beta-quartz silicon(IV) oxide, uniaxial [0001] strain of -1%
functional: rigid-ion Morse (force field)
E(ε) − E(0): 0.443 meV per atom
uniaxial stress (+ tensile, − compressive): -1.012 GPa

Ti<sub>2</sub>V<sub>3</sub>Mo<sub>3</sub> in Pmm2, orthorhombic
functional: PET-OMat-S (machine-learned potential)
Hill shear modulus: 38.66 GPa
VRH Young's modulus: 108.0 GPa